First-principles data

triclinic C3H5NS2 in P-1 (P = 3 GPa) was studied in rVV10, where its calculated E_gap equals 2.38 eV.

hexagonal Zr5CdPb3 in P63/mcm (under biaxial strain of -1% in the (0001) plane) was studied in MACE-MPA-0 (machine-learned potential), where its energy difference ΔE with respect to the unstrained lattice equals 3.652 meV atom⁻¹ and its ⟨σ∥⟩ (tension positive) equals -2.584 GPa.

Within optB88-vdW, rhombohedral Zr2GaB in R-3m (under biaxial strain of +1% in the (11-20) plane) is found to have a calculated E_gap of 0.00 eV.

monoclinic MgAg2MnO4 in P2/m was studied in HSE06 hybrid DFT, where its ΔHf equals -1.39 eV atom⁻¹.

Within SevenNet-l3i5 (machine-learned potential), monoclinic Cd2Sn3O8 in C2/m is found to have a V/N of 14.3 Å3/atom.

monoclinic In6Te2S in C2/m was studied in r2SCAN meta-GGA, where its calculated E_gap equals 0.00 eV.

Within MACE-MPA-0 (machine-learned potential), orthorhombic Cr2Pt2AgAu3 in Fmmm is found to have a ΔHf of 0.02 eV atom⁻¹.

Within r2SCAN meta-GGA, rhombohedral BaB2HfO6 in R-3 is found to have an average electron effective mass of 1.18 mₑ.

Within vdW-DF3-opt1, Y4Hf3Zr3O18 in Cm (remark: doubtful) is found to have an average electron effective mass of 0.95 mₑ.

Within r2SCAN meta-GGA, tetragonal Zr2MnZn in P4/mmm (P = 7.5 GPa) is found to have a length of lattice vector a of 4.478 Å, a lattice parameter c of 3.252 Å, a ρ_calc of 7.711 g/cm³, an average nearest-neighbor distance of 2.767 Å, a shortest Zr–X distance (X in the first shell) of 2.767 Å and a longest Zr–neighbour distance in the first coordination sphere of 2.767 Å.

Within PBEsol+SOC, WCo4Pt in F-43m is found to have a DOS within ~0.2 eV of EF of 1.518 states/eV per atom, a maximum atom-resolved spin moment of 0.676 Bohr magnetons and a largest magnitude of the atomic orbital moment μL of 0.043 Bohr magnetons.

monoclinic HgZnSeTe in Cc was studied in Stillinger-Weber (force field), where its G_VRH equals 21.45 GPa, its isotropic Young's modulus in the Voigt–Reuss–Hill (VRH) scheme equals 57.05 GPa, its Poisson's ratio (Hill) equals 0.330, its longitudinal sound velocity vl (polycrystalline) equals 3.476 km/s, its speed of sound (shear waves, polycrystal) equals 1.751 km/s and its Debye temperature ΘD from the average sound velocity equals 192.4 K.